- LuScSi2O7 (C2): SevenNet-l3i5 (machine-learned potential) formation energy -3.22 eV atom⁻¹
- Pt2MnGa (Fm-3m): WC net magnetization 1.01 μB/atom